Simulation summary

ωB97M-V//ωB97X-D3(BJ) gives the gas-phase ion-pair formation e⁻ + C2H3Cl → C2H3⁺ + Cl⁻ + e⁻ (parent molecule: chloroethylene) (remark: not checked against measurements) a thermochemical threshold at 0 K of 8.94 eV.
DD-r2SCAN gives a tellurium atom occupying an oxygen lattice site (Te$_{O}$) in m-zirconium(IV) oxide (O site, CN = 4 (Zr), d$_{avg}$ = 2.21 Å, M = 1 μB (q = +5), 0 μB (q = +4), metastable at q = +4) (remark: it has rearranged away from the named sites; one charge is never the lowest (negative U); an unsure charge correction) an ε(4+/5+) − E$_{v}$ of 1.68 eV and an E$_{c}$ − ε(4+/5+) of 4.34 eV.
ωB97M-V//ωB97X-D3(BJ) gives the gas-phase dissociative electron attachment e⁻ + AlH(NEt2) → Al(NEt2) + H⁻ (remark: not checked against measurements) a thermochemical threshold at 0 K of 0.86 eV.
r2SCAN with a full core hole predicts that an O atom (of a hydroxyl; neighbours Ga at 1.94 Å (which has 4 O), Zn at 2.05 Å (4 O), Zn at 2.21 Å (5 O); H at 0.998 Å; 1.0 Å from the defect) at interstitial H (charge +1; as a hydroxyl; nearest metals Ga at 2.4 Å, Zn at 2.5 Å, Zn at 2.6 Å, Zn at 2.8 Å and Ga at 2.9 Å) in amorphous 1:1:2 indium-gallium-zinc oxide (spectral broadening 1 eV, measured ZnO peak used as the energy calibration standard) (remark: such values missed their lab check; a learned potential made the glass) has a leading-edge position of the O K-edge XAS at σ$_{abs}$ = 0.25 Mb of 534.18 eV, a normalized first moment of the O K-edge XAS spectrum over 528–548 eV of 539.43 eV, an energy position of peak 1 of 2 in the O K-edge X-ray absorption near-edge structure of 538.6 eV and an energy of the 2nd of 2 peaks in the O K-edge XANES of 546.4 eV.
PBEsol on r2SCAN geometries predicts that Al on Ta's site (0.3 Å outside the electrode's outer plane; nearest its centre are Al at 0.0 Å, O at 1.8 Å and N at 1.8 Å) in a stack of a-Al$_{2}$O$_{3}$ between two TaN(001) contacts (4.8 extra O/nm²) (remark: atoms' shifts narrowly missed their lab check; one small model of the interface; the stack has a lower, rebuilt form) has an initial-state contribution to the defect-induced Al 2p binding-energy shift of an atom 3.2 Å from the defect's center of 0.10 eV, an initial-state contribution to the defect-induced Ta 4f binding-energy shift of an atom 3.2 Å from the defect's center of 0.19 eV, an initial-state contribution to the defect-induced O 1s binding-energy shift of an atom 3.3 Å from the defect's center of 0.08 eV and an initial-state contribution to the defect-induced Ta 4f binding-energy shift of an atom 3.4 Å from the defect's center of -0.19 eV.
transition-state theory with Eckart tunneling on r2SCAN-D4//ωB97X-D3(BJ) gives the bimolecular gas-phase exchange SiCl$_{4}$ + AlH(CH$_{3}$)$_{2}$ → SiHCl$_{3}$ + Al(CH$_{3}$)$_{2}$Cl (remark: not checked against measurements; overstated, as the saddle lies below the reactants) a log10 of the high-pressure-limit rate constant (cm³ molecule⁻¹ s⁻¹) at 100 °C of -14.6, a log10 of the high-pressure-limit rate constant (cm³ molecule⁻¹ s⁻¹) at 200 °C of -14.6, a log10 of the high-pressure-limit rate constant (cm³ molecule⁻¹ s⁻¹) at 300 °C of -14.6 and a log10 of the high-pressure-limit rate constant (cm³ molecule⁻¹ s⁻¹) at 400 °C of -14.5.
PBEsol predicts that Er-doped wurtzite GaN with Er on 33.3% of cation sites (cell and ions relaxed to zero stress, single Ga$_{32}$Er$_{16}$N$_{48}$ SQS cell) (remark: not checked against measurements) has a lattice parameter a of 3.384 angstrom and a unit-cell parameter c of 5.289 angstrom.
optB86b-vdW on r2SCAN geometries gives vacancy-mediated migration of silver in ditantalum carbide (space group No. 164) (Ta-site substitutional–vacancy pair, vacancy also on the Ta site) (remark: not checked against measurements; activation energies built on it missed their lab check) an in-plane migration barrier, (001) plane of 3.12 eV, an upper bound on the migration barrier for three-dimensional diffusion of 4.67 eV and an energy of the highest solute–vacancy exchange transition state above the lowest-energy solute–vacancy pair of 2.22 eV.
r2SCAN with semicore states gives a Zn atom (bonded to 4 O at 1.89 to 2.12 Å) in InGaZnO$_{4}$ (amorphous) (non-defective cell, melt-quench realization 4) (remark: such values missed their lab check; a learned potential made the glass) a ⁶⁷Zn quadrupole coupling constant (C_Q) of -31.6 MHz.
HSE06 ΔSCF on r2SCAN+rVV10 geometries predicts that a C atom (bonded to H and 2 C) of intact adsorbed pyrrole on pristine (0001) facet of α-phase Al$_{2}$O$_{3}$ (θ = 0.73 nm⁻²) (remark: not checked against measurements) has a core-level C 1s binding-energy shift (relative to C bonded to H and 2 C in gaseous pyrrole) of 0.10 eV.
RPBE ΔSCF on r2SCAN+rVV10 geometries gives a C atom (bonded to 3 H and Pt, and to Ru of the surface) of intact adsorbed Pt(MeCp)Me3 on bare RuAl(110) surface (θ = 1.00 nm⁻²) (remark: its lab check passed, but had no case like this; partly dissociated, with a bond stretched by over 18%; at best metastable, as a reacted form is lower) a C 1s core-level binding energy (CLBE, Fermi-level reference, aligned to one measured peak) of 283.87 eV.
r2SCAN+rVV10 predicts that the reaction C6H9* + H2O → hexyne + OH* at a full inhibitor layer of 3-hexyne (bound by hexyne → C6H9* + ½ H2; 2.7 per nm²) on bare (111) face of copper (1.48 nm² surface unit cell) (remark: this method missed its lab check on layers' densities and losses) has a reaction energy from the separated reactants to the adsorbed products of -1.06 eV, a ΔE$_{r}$ for non-interacting reactants going to non-interacting products of 0.67 eV and a by-product desorption energy of 1.73 eV.